Computed values

| compound | space group | measured | theory | result |
|---|---|---|---|---|
| Pm6US12 | R-3 | - | r²SCAN+rVV10 shifted to the HSE06 gap | long-wavelength refractive index 2.52; high-frequency relative permittivity 6.36; refractive index n (λ = 589 nm) 2.76; long-wavelength birefringence 0.045; Δn(589 nm) 0.075; absorption threshold for vertical transitions at α = 1 μm⁻¹ 2.37 eV |
| copper chromium zirconium sulfide CuCrZrS<sub>4</sub> | P2 | - | r²SCAN shifted to the HSE06 gap | long-wavelength refractive index 3.20; high-frequency relative permittivity 10.2; refractive index n (λ = 589 nm) 4.04; long-wavelength birefringence 0.203; Δn(589 nm) 0.314; absorption threshold for vertical transitions at α = 1 μm⁻¹ 1.66 eV |
| SrZnAsCl | R-3m | - | r²SCAN+rVV10 shifted to the HSE06 gap | long-wavelength refractive index 2.55; high-frequency relative permittivity 6.53; refractive index n (λ = 589 nm) 2.99; long-wavelength birefringence 0.205; Δn(589 nm) 0.585; absorption threshold for vertical transitions at α = 1 μm⁻¹ 2.14 eV |
| Ag<sub>10</sub>Ge<sub>3</sub>S<sub>11</sub> | P-1 | - | r²SCAN shifted to the HSE06 gap | long-wavelength refractive index 2.60; high-frequency relative permittivity 6.76; refractive index n (λ = 589 nm) 2.83; long-wavelength birefringence 0.056; Δn(589 nm) 0.046; absorption threshold for vertical transitions at α = 1 μm⁻¹ 2.41 eV |
| CaMnPH | P4/nmm | - | r²SCAN shifted to the HSE06 gap | long-wavelength refractive index 2.96; high-frequency relative permittivity 8.77; refractive index n (λ = 589 nm) 3.50; long-wavelength birefringence 0.200; Δn(589 nm) 0.477; absorption threshold for vertical transitions at α = 1 μm⁻¹ 1.61 eV |
| Cs<sub>2</sub>CeS<sub>2</sub>Br<sub>2</sub> | I4/mmm | - | r²SCAN+rVV10 shifted to the HSE06 gap | long-wavelength refractive index 2.17; high-frequency relative permittivity 4.69; refractive index n (λ = 589 nm) 2.19; long-wavelength birefringence 0.397; Δn(589 nm) 0.274; absorption threshold for vertical transitions at α = 1 μm⁻¹ 1.47 eV |
| Ra2CaSeO6 | Fm-3m | - | r²SCAN shifted to the HSE06 gap | long-wavelength refractive index 1.94; high-frequency relative permittivity 3.78; refractive index n (λ = 589 nm) 1.97; Abbe value 44; absorption threshold for vertical transitions at α = 1 μm⁻¹ 4.39 eV; calculated energy difference ΔE (absorption onset minus band gap) 0.49 eV |
| LiY3Si2O8F2 | C2/c | - | r²SCAN shifted to the HSE06 gap | long-wavelength refractive index 1.72; high-frequency relative permittivity 2.96; refractive index n (λ = 589 nm) 1.74; long-wavelength birefringence 0.026; Δn(589 nm) 0.028; Abbe value 68 |
| RaPb4S5 | Immm | - | r²SCAN+rVV10 shifted to the HSE06 gap | long-wavelength refractive index 3.19; high-frequency relative permittivity 10.2; refractive index n (λ = 589 nm) 3.87; long-wavelength birefringence 0.102; Δn(589 nm) 0.267; absorption threshold for vertical transitions at α = 1 μm⁻¹ 1.75 eV |
| silver magnesium fluoride AgMgF<sub>4</sub> | P2<sub>1</sub>/c | - | r²SCAN shifted to the HSE06 gap | long-wavelength refractive index 1.64; high-frequency relative permittivity 2.69; refractive index n (λ = 589 nm) 1.71; long-wavelength birefringence 0.095; Δn(589 nm) 0.114; Abbe value 8.0 |
| barium arsenide Ba<sub>2</sub>As | Cmc2<sub>1</sub> | - | r²SCAN+rVV10 shifted to the HSE06 gap | long-wavelength refractive index 3.44; high-frequency relative permittivity 11.9; refractive index n (λ = 589 nm) 3.25; long-wavelength birefringence 0.714; Δn(589 nm) 0.336; absorption threshold for vertical transitions at α = 1 μm⁻¹ 0.61 eV |
| strontium tin sulfide Sr<sub>3</sub>SnS<sub>4</sub> | Pmmm | - | r²SCAN+rVV10 shifted to the HSE06 gap | long-wavelength refractive index 2.55; high-frequency relative permittivity 6.51; refractive index n (λ = 589 nm) 3.29; long-wavelength birefringence 0.388; Δn(589 nm) 1.756; absorption threshold for vertical transitions at α = 1 μm⁻¹ 2.20 eV |
| cesium yttrium indium bromide CsYIn<sub>2</sub>Br<sub>6</sub> | R3 | - | r²SCAN+rVV10 shifted to the HSE06 gap | long-wavelength refractive index 1.97; high-frequency relative permittivity 3.87; refractive index n (λ = 589 nm) 2.06; long-wavelength birefringence 0.030; Δn(589 nm) 0.037; Abbe value 15 |
| K2AgNbS4 | Fddd | - | r²SCAN+rVV10 shifted to the HSE06 gap | long-wavelength refractive index 2.24; high-frequency relative permittivity 5.00; refractive index n (λ = 589 nm) 2.42; long-wavelength birefringence 0.101; Δn(589 nm) 0.103; absorption threshold for vertical transitions at α = 1 μm⁻¹ 2.69 eV |
| BaHAsO<sub>4</sub>·H<sub>2</sub>O | Pbca | BaHAsO4(H2O) (phase not stated): refractive index = 1.635 (single value) | r²SCAN shifted to the HSE06 gap | long-wavelength refractive index 1.64; high-frequency relative permittivity 2.70; refractive index n (λ = 589 nm) 1.66; long-wavelength birefringence 0.013; Δn(589 nm) 0.013; Abbe value 61 |
| yttrium copper oxide YCu<sub>7</sub>O<sub>12</sub> | Im-3 | - | r²SCAN shifted to the HSE06 gap | long-wavelength refractive index 3.70; high-frequency relative permittivity 13.7; refractive index n (λ = 589 nm) 7.18; absorption threshold for vertical transitions at α = 1 μm⁻¹ 2.06 eV; calculated energy difference ΔE (absorption onset minus band gap) 0.18 eV; absorption threshold for vertical transitions at α = 10 μm⁻¹ 2.10 eV |
| Ca2YRuO6 | P21/c | - | r²SCAN shifted to the HSE06 gap | long-wavelength refractive index 2.21; high-frequency relative permittivity 4.90; refractive index n (λ = 589 nm) 2.35; long-wavelength birefringence 0.047; Δn(589 nm) 0.075; absorption threshold for vertical transitions at α = 1 μm⁻¹ 2.92 eV |
| AgHgSI | Pmma | - | r²SCAN+rVV10 shifted to the HSE06 gap | long-wavelength refractive index 2.44; high-frequency relative permittivity 5.97; refractive index n (λ = 589 nm) 2.63; long-wavelength birefringence 0.166; Δn(589 nm) 0.188; absorption threshold for vertical transitions at α = 1 μm⁻¹ 2.52 eV |
| Cs2TaI4Br2 | C2/m | - | r²SCAN+rVV10 shifted to the HSE06 gap | long-wavelength refractive index 2.06; high-frequency relative permittivity 4.25; refractive index n (λ = 589 nm) 2.19; long-wavelength birefringence 0.012; Δn(589 nm) 0.026; absorption threshold for vertical transitions at α = 1 μm⁻¹ 2.48 eV |
| BaPoO3 | P21/m | - | r²SCAN shifted to the HSE06 gap | long-wavelength refractive index 2.13; high-frequency relative permittivity 4.52; refractive index n (λ = 589 nm) 2.25; long-wavelength birefringence 0.343; Δn(589 nm) 0.449; absorption threshold for vertical transitions at α = 1 μm⁻¹ 2.38 eV |
| KNaCuP | P21/m | - | r²SCAN shifted to the HSE06 gap | long-wavelength refractive index 2.56; high-frequency relative permittivity 6.54; refractive index n (λ = 589 nm) 3.42; long-wavelength birefringence 0.626; Δn(589 nm) 2.102; absorption threshold for vertical transitions at α = 1 μm⁻¹ 1.98 eV |
| Rb2Cu2NiCl6 | P-1 | - | r²SCAN+U+rVV10 shifted to the HSE06 gap | long-wavelength refractive index 1.78; high-frequency relative permittivity 3.18; refractive index n (λ = 589 nm) 1.82; long-wavelength birefringence 0.078; Δn(589 nm) 0.097; Abbe value 23 |
| rubidium lead bromide Rb<sub>6</sub>PbBr<sub>8</sub> | R-3 | - | r²SCAN+rVV10 shifted to the HSE06 gap | long-wavelength refractive index 1.74; high-frequency relative permittivity 3.03; refractive index n (λ = 589 nm) 1.78; long-wavelength birefringence 0.003; Δn(589 nm) 0.004; Abbe value 25 |
| Fe<sub>7</sub>(HPO<sub>4</sub>)<sub>4</sub>(PO<sub>4</sub>)<sub>2</sub> | P-1 | - | r²SCAN+U shifted to the HSE06 gap | long-wavelength refractive index 1.71; high-frequency relative permittivity 2.92; refractive index n (λ = 589 nm) 1.73; long-wavelength birefringence 0.048; Δn(589 nm) 0.051; Abbe value 54 |
| silver magnesium rhodium chloride AgMgRhCl<sub>6</sub> | P-31c | - | r²SCAN shifted to the HSE06 gap | long-wavelength refractive index 2.07; high-frequency relative permittivity 4.30; refractive index n (λ = 589 nm) 2.19; long-wavelength birefringence 0.005; Δn(589 nm) 0.001; Abbe value 9.5 |
| RbSbB<sub>2</sub>O<sub>6</sub> | Pmn2<sub>1</sub> | - | r²SCAN shifted to the HSE06 gap | long-wavelength refractive index 1.64; high-frequency relative permittivity 2.69; refractive index n (λ = 589 nm) 1.66; long-wavelength birefringence 0.041; Δn(589 nm) 0.044; Abbe value 57 |
| TlBa<sub>2</sub>LaCu<sub>2</sub>O<sub>7</sub> | Pmm2 | - | r²SCAN shifted to the HSE06 gap | long-wavelength refractive index 2.33; high-frequency relative permittivity 5.41; refractive index n (λ = 589 nm) 2.55; long-wavelength birefringence 0.171; Δn(589 nm) 0.334; absorption threshold for vertical transitions at α = 1 μm⁻¹ 2.66 eV |
| tin tungsten fluoride SnWF<sub>6</sub> | C2/c | - | r²SCAN+U shifted to the HSE06 gap | long-wavelength refractive index 1.72; high-frequency relative permittivity 2.96; refractive index n (λ = 589 nm) 1.78; long-wavelength birefringence 0.051; Δn(589 nm) 0.096; absorption threshold for vertical transitions at α = 1 μm⁻¹ 3.69 eV |
| copper hafnium sulfide Cu<sub>2</sub>HfS<sub>3</sub> | P2<sub>1</sub>/m | - | r²SCAN+rVV10 shifted to the HSE06 gap | long-wavelength refractive index 2.80; high-frequency relative permittivity 7.85; refractive index n (λ = 589 nm) 3.16; long-wavelength birefringence 0.464; Δn(589 nm) 0.647; absorption threshold for vertical transitions at α = 1 μm⁻¹ 1.54 eV |
| C<sub>8</sub>H<sub>12</sub>CdN<sub>6</sub>O<sub>4</sub>S<sub>2</sub> | P2<sub>1</sub>/c | - | r²SCAN+rVV10 shifted to the HSE06 gap | long-wavelength refractive index 1.79; high-frequency relative permittivity 3.19; refractive index n (λ = 589 nm) 1.84; long-wavelength birefringence 0.287; Δn(589 nm) 0.337; Abbe value 19 |
| C10H22Cl2CuN2 | C2 | - | r²SCAN+rVV10 shifted to the HSE06 gap | long-wavelength refractive index 1.68; high-frequency relative permittivity 2.81; refractive index n (λ = 589 nm) 1.71; long-wavelength birefringence 0.087; Δn(589 nm) 0.113; Abbe value 21 |
| ZrSiTe<sub>4</sub> | Cmc2<sub>1</sub> | - | r²SCAN+rVV10 shifted to the HSE06 gap | long-wavelength refractive index 3.59; high-frequency relative permittivity 12.9; refractive index n (λ = 589 nm) 4.07; long-wavelength birefringence 0.467; Δn(589 nm) 0.494; absorption threshold for vertical transitions at α = 1 μm⁻¹ 1.20 eV |